r2SCAN on r2SCAN+rVV10 geometries predicts that an unsupported (111) nanosheet comprising 5 cationic layers of orthorhombic Pca21-ZrO2 (biaxially strained by -1.5%, positive and negative faces capped with OH⁻ and H⁺ respectively, 1 of each per 44 Å² cell, polar axis [001]) (remark: not checked against measurements; sensitive to the arrangement of H) has a vacuum-level shift on going from the negatively to the positively polarised face of 0.22 eV.
LDA on r2SCAN+rVV10 geometries predicts that a free-standing (011) film of 8 cation layers cut from polar orthorhombic (Pca21) HfO2 (polar axis c, with 1 × (O replaced by 2 F) on each face per 37 Å² cell) (remark: not checked against measurements; it may have no barrier to the lower form; only metastable) has a vacuum-level shift on going from the negatively to the positively polarised face of -1.17 eV.
r2SCAN on r2SCAN+rVV10 geometries predicts that an unsupported (111) nanosheet comprising 6 cationic layers of orthorhombic Pca21-Hf0.5Zr0.5O2 (c-axis polarization, alternating hafnium and zirconium planes, uptake of 1 OH⁻ per 45 Å² on the positive face and as many H⁺ on the negative face) (remark: not checked against measurements; sensitive to the arrangement of H) has a vacuum-level shift on going from the negatively to the positively polarised face of 0.64 eV.